Crystal	Space group	System	Method	Remark	Result
MnCd3O4	Pmmm	-	HSE06 hybrid DFT	doubtful	computed band-gap energy 0.40 eV
Y$_2$TiAl$_9$	P$\bar{3}$m1, No. 164	-	PET-OMAD-S (machine-learned potential)	-	transverse wave speed c$_T$ in a polycrystalline solid 3.888 km/s; θ$_D$ from elastic constants 491.6 K
Au2InGaTe4	I-4	at 8 GPa	r2SCAN meta-GGA	-	unit cell dimension a 6.105 angstrom; lattice constant c 12.10 angstrom; mass per unit volume 8.019 g/cm^3; average nearest-neighbour interatomic distance 2.595 angstrom; ⟨d$_{NN}$⟩ (Au site, 4-fold coordination) 2.638 angstrom
InGaPAs	P3m1, No. 156	+0.8% biaxial strain in the (10-10) plane	DFT (PBEsol)	-	strain energy 1.088 meV atom⁻¹; half-trace of the in-plane stress tensor (compression negative) 0.949 GPa